Simulation summary

RuIrPdPt intermetallic (No. 99), (100)-oriented surface, terminated by a half layer of RuPd over IrPt
functional: r2SCAN
specific surface energy: 2.61 J m⁻²

strontium aluminum nitride Sr3Al2N4 (No. 52), (101)-oriented surface, terminated by Sr over Sr and N, from the bulk band edges
functional: HSE06
electron affinity: -0.55 eV

thallium chromium oxide TlCrO3 (No. 62), (100)-oriented surface, terminated by 2 O over TlO, from the bulk band edges
functional: r²SCAN+U
electron affinity: 5.41 eV

HgZnS2 (Cm), (30-1) surface, ending in S over Hg2Zn2S3, from the bulk band edges
functional: HSE06
electron affinity: 4.81 eV